Ca3InO (Pm-3m), Na substituting for Ca, 4.17% Na by hybrid DFT (HSE06) => density of states within about 0.4 eV of the Fermi level 0.412 states/eV per atom
D019 MoCo3 (P63/mmc, no. 194) by AM05 => density of states within about 0.4 eV of the Fermi level 0.929 states/eV per atom, spin polarisation near the Fermi level -2.57 %, largest spin moment on one atom 0.278 μB
D019 Ti3Sn, cadmium at the tin position (Cd_Sn), 1 in 6 by HSE12s => density of states within about 0.4 eV of the Fermi level 0.764 states/eV per atom
tetragonal ScZr9In2 (P4/mmm, no. 123), neutral zirconium on the indium site (Zr_In), 24-atom cell by DFT (LDA) => density of states within about 0.4 eV of the Fermi level 1.282 states/eV per atom
tetragonal ZrIrGa5 (P4/mmm, no. 123), hafnium at the zirconium position (Hf_Zr), 1 in 4 by DFT-PBEsol => density of states within about 0.4 eV of the Fermi level 0.377 states/eV per atom
trigonal LaRuIn (P31m, no. 157), neutral vacant ruthenium site (Va_Ru) (next to 3 In and 6 La), 27-atom cell by DFT-PBEsol => density of states within about 0.4 eV of the Fermi level 0.775 states/eV per atom
tetragonal ScRh2Si (I4/mmm, no. 139), neutral vacant scandium site (Va_Sc), 32-atom cell by DFT (r2SCAN) => density of states within about 0.4 eV of the Fermi level 0.321 states/eV per atom
monoclinic Co8Ni3 (C2/m, no. 12) by hybrid DFT (HSE06) => density of states within about 0.4 eV of the Fermi level 0.362 states/eV per atom, spin polarisation near the Fermi level -42.55 %
tetragonal Ba2Au4Ga3Sn (P-4m2, no. 115) by DFT-PBEsol => density of states within about 0.4 eV of the Fermi level 0.486 states/eV per atom
hexagonal MgAlB4 (P6/mmm, no. 191) by hybrid DFT (HSE06) => density of states within about 0.4 eV of the Fermi level 0.083 states/eV per atom
CuNiCo6Al4 (I4/mmm) by hybrid DFT (HSE06) (remark: doubtful: the cell isn't fully relaxed) => density of states within about 0.4 eV of the Fermi level 0.263 states/eV per atom, spin polarisation near the Fermi level 6.44 %, largest spin moment on one atom 1.710 μB
hexagonal LiY3 (P63/mmc, no. 194) by DFT-PBEsol => density of states within about 0.4 eV of the Fermi level 1.639 states/eV per atom
orthorhombic Ca2In8Ga (Cmmm, no. 65) by N12 => density of states within about 0.4 eV of the Fermi level 0.471 states/eV per atom
Hf5ZrVN7 (R3m), C substituting for N (site 5 of 7), 4.76% C by DFT (LDA) => density of states within about 0.4 eV of the Fermi level 0.405 states/eV per atom, largest spin moment on one atom 0.002 μB
trigonal Sr3ZrFe2O9 (P-3m1, no. 164) by BEEF-vdW => density of states within about 0.4 eV of the Fermi level 0.275 states/eV per atom, spin polarisation near the Fermi level -20.34 %, largest spin moment on one atom 2.839 μB
Ca4Rh4SnSi2GeN4 (Pm) by DFT-PBEsol => density of states within about 0.4 eV of the Fermi level 0.235 states/eV per atom, highest zone-centre vibration of the computed cell 924.9 cm⁻¹, energy of mixing from Ca2Rh2SiGeN2 and Ca2Rh2SnSiN2 in the P21/m structure 3.499 meV/atom
Ni3In2Se2 (R-3m), Al substituting for Ni, 1 in 12 by DFT (r2SCAN) => density of states within about 0.4 eV of the Fermi level 0.427 states/eV per atom
rhombohedral Y3Cu2Ga7 (R-3m, no. 166), neutral boron interstitial (B_i), 48-atom cell by optB88-vdW => density of states within about 0.4 eV of the Fermi level 0.333 states/eV per atom
tetragonal SrCuGe (P4/nmm, no. 129), lithium at the copper position (Li_Cu), 1 in 8 by DFT (r2SCAN) => density of states within about 0.4 eV of the Fermi level 0.489 states/eV per atom
rhombohedral Ta2VMo3 (R-3m, no. 166) by OFR2 => density of states within about 0.4 eV of the Fermi level 0.786 states/eV per atom
tetragonal SrLa2Ag (P4mm, no. 99), neutral lanthanum on the strontium site (La_Sr), 32-atom cell by DFT (r2SCAN) => density of states within about 0.4 eV of the Fermi level 1.166 states/eV per atom
hexagonal ScPd2Zn3 (P6/mmm, no. 191) by HSEsol => density of states within about 0.4 eV of the Fermi level 0.448 states/eV per atom, shear modulus (Hill average) 48.00 GPa, Young's modulus (Hill average) 128.0 GPa, elastic constant C11 180.2 GPa, elastic constant C12 96.37 GPa, elastic constant C13 88.57 GPa
Cu5AuSn2 (Amm2), As substituting for Sn (site 2 of 2), 25% As by MS2 => density of states within about 0.4 eV of the Fermi level 0.285 states/eV per atom
trigonal LaZnIn (P31m, no. 157) by HSEsol => density of states within about 0.4 eV of the Fermi level 0.506 states/eV per atom
tetragonal PtGaSi (P4/nmm, no. 129), neutral silicon on the gallium site (Si_Ga), 24-atom cell by optB88-vdW => density of states within about 0.4 eV of the Fermi level 0.281 states/eV per atom
SrAuZn2Sn (I4mm), neutral Au vacancy, 25-atom cell by hybrid DFT (HSE06) => density of states within about 0.4 eV of the Fermi level 0.309 states/eV per atom
D022 NbPd3 (I4/mmm, no. 139), germanium at the palladium position (Ge_Pd) (site 1 of 2), 6.67% Ge by DFT (LDA) => density of states within about 0.4 eV of the Fermi level 0.569 states/eV per atom
monoclinic Y4CNSe2 (P2/m, no. 10), boron at the nitrogen position (B_N), 1 in 4 by r²SCAN+SOC => density of states within about 0.4 eV of the Fermi level 0.176 states/eV per atom
rhombohedral TaSi7C8 (R3m, no. 160), nitrogen at the carbon position (N_C) (site 7 of 8), 12.5% N by BLYP => density of states within about 0.4 eV of the Fermi level 0.112 states/eV per atom
hexagonal Sc4ZnN3 (P63/mmc, no. 194), yttrium at the scandium position (Y_Sc) (6-fold site), 4.17% Y by DFT-PBEsol => density of states within about 0.4 eV of the Fermi level 0.412 states/eV per atom
orthorhombic RhPt2Zn (Cmmm, no. 65), nickel at the rhodium position (Ni_Rh), 1 in 8 by hybrid DFT (HSE06) => density of states within about 0.4 eV of the Fermi level 0.545 states/eV per atom
monoclinic Y3SnTe2 (C2/c, no. 15), selenium at the tellurium position (Se_Te) (site 2 of 2), 1 in 12 by HSE12s => density of states within about 0.4 eV of the Fermi level 0.276 states/eV per atom